DFT results

Crystal  System  Functional  Result
A15 W₃Si  -  DFT (PBEsol)  density of states within about 0.4 eV of the Fermi level 0.434 states/eV per atom
SnAsSe3  sheet, two layers, turned 180°, Se over a deeper Se  HSE06+D3(BJ)  work function 5.18 eV